{"formula": "amorphous oxide with a metal composition of In:Ga:Zn = 1:2:1", "case": "O atom (neighbours Ga at 1.81 Å (which has 4 O), Ga at 1.86 Å (4 O), In at 2.21 Å (4 O); 2.58 Å from the defect) at an O vacancy holding two H (charge 0; as two H on metals; the missing O was bonded to 1 In, 1 Ga and 1 Zn; nearest metals Zn at 1.8 Å, Ga at 2.1 Å, In at 2.6 Å, Ga at 3.1 Å and Ga at 3.2 Å)", "xc": "LAK ΔSCF on r²SCAN geometries", "remark": "not checked against measurements; a learned potential made the glass", "core-level O 1s binding-energy shift (relative to its element's mean in the defect-free film) [eV]": 0.08}
{"formula": "TiAlN2", "sg": "#141", "case": "I trapped at a vacancy of N, I next to 3 Al, 3 Ti and 10 N, vacancy formation included, I from HI releasing H2, removed N referenced to the pure element", "xc": "r2SCAN", "remark": "not checked against measurements; the small cell strains the trapped impurity, raising its energy", "solution energy (without zero-point energy) [eV]": 12.93, "solution energy (with zero-point energy) [eV]": 12.97}
{"formula": "hydroxylated monoclinic ZrO2(001) slab carrying 7.5 bridging OH groups per square nanometer", "case": "band of the Mo-O stretch of O bonded to Mo and Zr (one mode per cell) at the reacting site after the step O-H* + MoO2Cl2 → O-MoO2Cl* + HCl, in-plane cell area of 1.1 nm²", "xc": "PBEsol", "remark": "the product may have lower forms", "mean length of the stretching bonds [Å]": 1.753}
{"formula": "B at the Σ9 (114)[1-10] symmetric tilt grain boundary in fcc Rh", "case": "0.82 solute atoms per nm²", "xc": "PBEsol", "remark": "the same calculation in r2SCAN missed its lab check", "segregation energy from its most stable site in bulk Rh (negative if bound) (most stable site) [eV]": -0.65}
{"formula": "gaseous PGMEA", "case": "name: 1-methoxy-2-propyl acetate", "xc": "G0W0@ωB97X-D3(BJ)//ωB97X-D3(BJ)", "binding energy of occupied level 13 (counted from the highest, with levels of like energy grouped) [eV]": 16.0, "binding energy of occupied level 14 (counted from the highest, with levels of like energy grouped) [eV]": 16.3, "binding energy of occupied level 15 (counted from the highest, with levels of like energy grouped) [eV]": 16.7, "binding energy of occupied level 16 (counted from the highest, with levels of like energy grouped) [eV]": 16.8, "binding energy of occupied level 17 (counted from the highest, with levels of like energy grouped) [eV]": 17.1, "binding energy of occupied level 18 (counted from the highest, with levels of like energy grouped) [eV]": 18.8}
{"formula": "hexagonal La2O3", "sg": "P-3m1", "case": "Ti on La's site, charge 0, spin 1/2, about Cs symmetry, nucleus: Ti with 4 O at 1.91 to 2.03 Å, part of the defect and with the most spin", "xc": "HSE06", "remark": "not checked against measurements", "quadrupole coupling eQVzz/h of ⁴⁷Ti [MHz]": -36.5, "field-gradient asymmetry η": 0.42}
{"formula": "monoclinic hafnia", "case": "F_O–Si_Hf pair, charge 0, spin 1/2, on the O site with 3 Hf at a mean 2.08 Å, about C1 symmetry, nucleus: O with 1 Si at 1.72 Å and 3 Hf at 2.19 to 2.37 Å, 1.72 Å from the atom with the most spin", "xc": "HSE06", "principal ¹⁷O hyperfine value (smallest in size) [MHz]": -38.5, "principal ¹⁷O hyperfine value (middle in size) [MHz]": -38.7, "principal ¹⁷O hyperfine value (largest in size) [MHz]": -57.6, "core-polarization part of the isotropic ¹⁷O hyperfine coupling [MHz]": 4.13}
{"formula": "C-type yttria", "case": "Hf_Y–Si_Y pair, charge 0, C1 symmetry, local vibrational mode: the 3rd highest of 3", "xc": "PBEsol at r²SCAN's lattice", "remark": "its lab check passed, but had no case like this", "harmonic wavenumber [cm-1]": 671}
{"formula": "H-saturated Si(100)-2×1 (two H per dimer, one on each Si)", "case": "band of the bend of SiH bonded to three Si (10 modes per cell) at the reacting site before the step Si-H* + MoOCl4 → Si-MoOCl3* + HCl, in-plane cell area of 1.2 nm²", "xc": "PBEsol", "remark": "not checked against measurements", "infrared intensity (per cell, field normal to the surface) [km/mol]": 0.7}
{"formula": "bare Co(0001)", "case": "Cl atom (bonded to B, and to Co of the surface; one of 3 alike) of intact adsorbed BCl3, coverage 1.19 per nm²", "xc": "r²SCAN on r²SCAN+rVV10 geometries", "remark": "at best metastable, as a reacted form is lower", "Bader charge of Cl (ground state) [e]": -0.64, "Bader charge of Cl (with the core hole, counting its charge) [e]": -0.05, "adsorbate's gain of Bader electrons with the core hole (which overstates the charge transfer)": 0.58}
{"formula": "4H-silicon carbide", "case": "C_i–F_i pair, most stable configuration of each charge state", "xc": "HSE06", "remark": "not checked against measurements", "change in formation energy at a hydrostatic volume change of -1.5% (charge -3, Fermi level at the valence band top) [meV]": 446, "change in formation energy at a hydrostatic volume change of +1.5% (charge -3, Fermi level at the valence band top) [meV]": -439, "change in formation energy at -2% biaxial strain in the (001) plane (charge -3, Fermi level at the valence band top) [meV]": 907, "change in formation energy at +2% biaxial strain in the (001) plane (charge -3, Fermi level at the valence band top) [meV]": -1459, "change in formation energy at -1% strain under uniaxial stress along [100] in the most favourable orientation (charge -3, Fermi level at the valence band top) [meV]": -146, "change in formation energy at +1% strain under uniaxial stress along [100] in the most favourable orientation (charge -3, Fermi level at the valence band top) [meV]": -431}
{"formula": "bilayer of α-In2Se3-type In2Te3 (fourfold side down) on α-In2Se3-type In2Te3 (fourfold side up) sliding from AcBbA BcCaB to AcBbA CaAbC stacking", "case": "bottom-up stacking notation, uppercase anions", "xc": "r²SCAN+rVV10", "remark": "not checked against measurements; a layer's own planes slip at some shifts, so it may keep its form only by symmetry", "lattice constant (fixed at the lone layer's) [Å]": 4.324, "change in the electrostatic potential step (vacuum above minus below) [mV]": 61.1, "switchable 2D polarization (half the magnitude of the change in the vertical dipole per area) [pC/m]": 0.271, "interlayer binding energy [meV/Å²]": 14.81, "peak interlayer shear stress [MPa]": 295}
{"formula": "HfZrO4", "sg": "Pc", "case": "Sr on Hf's site next to Y on Hf's site, polar orthorhombic phase, Hf and Zr in alternate (001) planes, charge 0, spin 1/2, about C1 symmetry, nucleus: O with 2 Zr at 2.07 to 2.08 Å, 1 Y at 2.25 Å and 1 Sr at 2.86 Å, 2.63 Å from the atom with the most spin", "xc": "HSE06", "remark": "a lower, rearranged state exists", "principal ¹⁷O hyperfine value (smallest in size) [MHz]": -2.08, "principal ¹⁷O hyperfine value (middle in size) [MHz]": -2.30, "principal ¹⁷O hyperfine value (largest in size) [MHz]": -28.8, "core-polarization part of the isotropic ¹⁷O hyperfine coupling [MHz]": 7.39}
{"formula": "clean α-Al2O3(0001) surface with an adsorbed Nb_2 cluster", "case": "lowest-energy isomer identified, without surface reaction", "xc": "HSE06+D3(BJ)//r²SCAN+rVV10", "remark": "the same calculation in r2SCAN+rVV10 missed its lab check", "binding energy per atom against isolated adatoms (positive if bound) [eV]": 0.67, "energy to detach one atom as an isolated adatom [eV]": 1.34, "binding energy per atom against free atoms (positive if bound) [eV]": 3.87}
{"formula": "the reaction 5 MoOCl4(g) + 32 SiHCl3(g) → Mo5Si3(s) + 29 SiCl4(g) + 11 H2(g) + 5 H2O(g)", "xc": "r²SCAN+rVV10//rev-vdW-DF2", "remark": "this method missed its lab check, putting depositions too far uphill", "electronic reaction energy [eV]": -15.60, "reaction free energy with each gas at 1 bar (200 °C) [eV]": -17.12, "reaction free energy with each gas at 1 bar (300 °C) [eV]": -17.49, "reaction free energy with each gas at 1 bar (400 °C) [eV]": -17.85}
{"formula": "wurtzite aluminum nitride", "case": "B_Al–Li_Al pair, charge 0, spin 1, about C1 symmetry, nucleus: Al with 4 N at 1.87 to 1.91 Å, 4.73 Å from the atom with the most spin", "xc": "DD-PBE0 on HSE06 geometries", "remark": "the isotropic part lacks core polarization", "isotropic ²⁷Al hyperfine coupling a [MHz]": -12.8, "axial ²⁷Al hyperfine coupling b (A∥ = a + 2b) [MHz]": 0.53}
{"formula": "NbC", "sg": "Fm-3m", "case": "dissolved Pd, rich limits set by the pure elements or spontaneous vacancies, ignoring other compounds", "xc": "r2SCAN", "remark": "this method missed its lab check; this route is in doubt", "equilibrium activation energy of diffusion by Nb vacancies, from its most stable site (Nb-rich) [eV]": 7.30, "equilibrium activation energy of diffusion by C vacancies, from its most stable site (Nb-rich) [eV]": 3.08, "equilibrium activation energy of diffusion by Nb vacancies, from its most stable site (C-rich) [eV]": 7.12, "equilibrium activation energy of diffusion by C vacancies, from its most stable site (C-rich) [eV]": 3.15}
{"formula": "reaction 3 MoO2Br2(g) + 8 CH3OH(g) → Mo(s) + 2 MoOBr3(g) + 8 HCHO(g) + 4 H2(g) + 4 H2O(g)", "xc": "r²SCAN+rVV10//rev-vdW-DF2", "remark": "this method missed its lab check, putting depositions too far uphill", "electronic reaction energy [eV]": 10.51, "reaction free energy with each gas at 1 bar (200 °C) [eV]": 4.49, "reaction free energy with each gas at 1 bar (300 °C) [eV]": 3.54, "reaction free energy with each gas at 1 bar (400 °C) [eV]": 2.57}
{"formula": "O diffusion along the Σ19 (331)[1-10] symmetric tilt grain boundary in fcc Cu", "xc": "r2SCAN", "remark": "this method missed its lab check", "energy of the substitutional O above the most stable state of O there [eV]": 0.43, "energy of the interstitial O above the most stable state of O there [eV]": 0.00}
{"formula": "TaSi2 (tantalum disilicide)", "sg": "#180", "case": "free-standing 2.4 nm thick (0001) film, conduction along [10-10] at 300 K, 11 atomic planes thick", "xc": "r2SCAN", "remark": "not checked against measurements", "ballistic conductance per width [G₀/nm]": 11.8, "ballistic conductance per cross-sectional area [×10¹⁵ S/m²]": 0.381, "ratio to the bulk's ballistic conductance per area": 1.07, "ratio to the bulk's conductivity (at the same constant relaxation time)": 0.736}
{"formula": "amorphous oxide with a metal composition of In:Ga:Zn = 5:1:6", "case": "Zn atom (neighbours O at 2.00, 2.01, 2.09 and 2.21 Å; H at 1.71 Å; nearest metal Zn at 2.85 Å; 1.71 Å from the defect) at interstitial H (charge -1; as H on metal; nearest metals Zn at 1.7 Å, In at 1.9 Å, Zn at 2.2 Å, Zn at 3.3 Å and Zn at 3.3 Å)", "xc": "r²SCAN ΔSCF", "remark": "not checked against measurements; a learned potential made the glass; usually not the lowest form at this charge; without the cell's charged background, about 0.2 eV higher per unit of positive charge", "core-level Zn 2p binding-energy shift (relative to its element's mean in the defect-free film) [eV]": 0.02}
{"formula": "Al2O3-covered 4H-SiC(0001)", "case": "O atom (bonded to 3 Al at 1.74 to 1.92 Å; 2.2 Å from the defect's centre; 5.0 Å into the amorphous Al2O3 from the interface at the Si face (0001) of 4H-SiC) at an O vacancy (charge +2; 5.3 Å into the amorphous Al2O3 from the interface at the C face (000-1) of 4H-SiC) in a stack", "xc": "HSE06", "remark": "one small model of the interface; includes a wider rearrangement of the stack", "intrinsic-atomic-orbital (IAO) charge of O (ground state) [e]": -0.89}
{"formula": "Ru_Si in ScSi(010) (Sc-terminated, site depth 5.4 Å)", "case": "axis convention c < a < b", "xc": "rev-vdW-DF2", "remark": "this method missed its lab check on pure metals; run without spin, though it may be magnetic", "substitution energy (Ru taken from solid Ru, Si returned to solid Si) [eV]": 1.37}
{"formula": "clean Pd(111) surface", "case": "Si atom (bonded to N and 3 C) of intact adsorbed SiMe3(NMe2), θ = 0.95 nm⁻²", "xc": "r²SCAN on r²SCAN+rVV10 geometries", "Bader charge of Si (ground state) [e]": 2.84, "Bader charge of Si (with the core hole, counting its charge) [e]": 2.06, "adsorbate's gain of Bader electrons with the core hole (which overstates the charge transfer)": 0.41}